Calculated properties

r2SCAN+rVV10 predicts that RbNiBr3 (space group No. 194) (remark: not the ground state) has a calculated band gap of 1.7 eV. r²SCAN predicts that the Pt2PdSn6 (10-10) surface (space group No. 164) (11.8 Å film) has a calculated band gap of 0.0 eV. HSE06 gives the Al2C (11-20) surface (space group No. 164) (4.6 Å film) a calculated band gap of 0.0 eV. GGA-PBEsol gives the (001) surface of Au2Cu (space group I4/mmm) (16.5 Å film) a calculated band gap of 0.0 eV. HSE06 predicts that Ti2N2O (space group No. 36) has a calculated band gap of 3.2 eV. vdW-DF-C09 gives the AgAuAl2O4 (11-20) surface (space group No. 187) (5.8 Å film) a calculated band gap of 0.7 eV. HSE06 gives the (010) surface of orthorhombic-I ZrO2 (space group Pbca) (5.0 Å film) a calculated band gap of 5.2 eV. In the lab, bulk ZrO2 (phase not stated) shows a band gap of 5.8 eV (indirect). HISS gives the Li4SrAs2 (11-20) surface (space group No. 166) (4.4 Å film) a calculated band gap of 1.4 eV.